| compound | symmetry | system | measured | functional | remark | result |
|---|---|---|---|---|---|---|
| pyrite-type GeN$_2$ | - | - | - | MS2 | - | cell volume per atom 8.7 A^3/atom |
| Cd$_4$Hg$_2$S$_3$Se$_3$ | P3m1 | pressure: 2 GPa | - | Stillinger-Weber (force field) | - | cell volume per atom 25.5 A^3/atom |
| GaNbO4 | C2/m | - | - | r²SCAN | doubtful | m$_h$* (harmonic average over directions) 2.312 m_e |
| ZrK$_2$I$_4$Br$_2$ | I4/m | - | - | HSE | - | enthalpy of formation -1.54 eV/atom |
| RuSe2 | Pa-3 | - | band gap = 0.9 eV | HSE | - | calculated energy band gap 1.27 eV |
| Pb$_2$H$_2$Cl$_4$ | P2$_1$/c | - | - | LDA | - | m$_e$* 1.04 m_e |
| cesium lithium uranium oxide Cs$_2$Li$_4$UO$_6$ | P-3m1 | - | - | DD-PBE0 | - | calculated energy band gap 5.26 eV |
| V$_2$OH$_2$F$_2$ | C2/c | shear strain of +3.6% between the [010] and [001] directions | - | optB88-vdW | - | maximum local spin moment 1.878 Bohr magnetons |
| As2S2Se | R3m | - | - | rev-vdW-DF2 | - | elastic stiffness constant C$_{33}$ 42.88 GPa; elastic stiffness constant C$_{44}$ 21.25 GPa; Poisson's ratio (Voigt–Reuss–Hill average) 0.231 |
| magnesium vanadium fluoride MgVF$_5$ | C2/c | - | - | HSE | - | magnetic moment 0.29 μB per atom |
| strontium nickel boride SrNi$_3$B | Imma | - | - | r²SCAN | - | cell volume per atom 14.6 A^3/atom |
| Hg$_6$STe$_5$ | P3m1 | - | - | M06-2X | - | calculated energy band gap 2.03 eV |